DFT results

In3Al2As5 [R3m]; DFT (PBEsol); volume 26.0 Å^3/atom
CaNbB4 [P6/mmm]; DFT (PBEsol); bulk modulus K 195 GPa
CoIr3Sb4TeSe3 [R3]; PET-OMat-S (machine-learned potential); bulk modulus K 117 GPa
InGa₂Al₃N₆ [P3m1, No. 156]; r2SCAN+D3(BJ)-ATM; mean clamped-ion dielectric constant 5.066; long-wavelength index of refraction (isotropic average) 2.251
Pt₅In [P2/m, No. 10]; optB86b-vdW; electronic DOS in a window of about ±0.4 eV centered on the Fermi energy 0.853 states/eV per atom
Sc₃YAl₈ [P3m1, No. 156]; r2SCAN+SOC; formation energy per atom -0.54 eV per atom
Cu₂Ag₂Zn [I4/mmm, No. 139]; r2SCAN meta-GGA; electronic DOS in a window of about ±0.2 eV centered on the Fermi energy 0.271 states/eV per atom
CaZrSn₂O₇ [C2, No. 5]; r2SCAN meta-GGA; conduction-band effective mass 0.49 mₑ
MnCuZn₆ [P4/mmm, No. 123], -1% (001) biaxial strain; DFT (PBEsol) (remark: doubtful: it relaxed to a cell whose proportions differ from the given one's by over 8%); electronic DOS in a window of about ±0.2 eV centered on the Fermi energy 0.434 states/eV per atom; spin polarization near the Fermi level -38.36 %; largest local magnetic moment (spin contribution) 2.933 Bohr magnetons; E_strain 0.732 meV/atom; average in-plane stress (σ_xx + σ_yy)/2 (tensile > 0) -0.888 GPa
CdGeIn4O8 [R3m]; DFT (PBEsol); arithmetic mean of the Voigt and Reuss shear moduli 34.55 GPa; polycrystalline Young's modulus (Hill) 94.87 GPa; elastic tensor component C11 199.5 GPa; elastic tensor component C12 108.7 GPa; elastic tensor component C13 94.97 GPa
ZnSiAs2 [R3m]; HSE12; volume 21.9 Å^3/atom
Cr2FeAl [Pmmm]; DFT (PBEsol) (remark: doubtful); frequency of the lowest Γ-point optical mode (negative values denote imaginary frequencies) 132.4 cm⁻¹
Cs₂FeGeTe₄ [I4̄2m, No. 121]; HSE06 hybrid DFT; calculated band-gap energy 1.37 eV
Zn3CdGa2P2N8 [P1]; r2SCAN meta-GGA; conduction-band effective mass 0.28 mₑ
LaTaO4 [P2/c]; DD-RSH-CAM+SOC; calculated minimum direct band gap 7.128 eV
H₃S₂ [P1, No. 1]; r2SCAN+D3(BJ); frequency of the lowest Γ-point optical mode (negative values denote imaginary frequencies) 52.38 cm⁻¹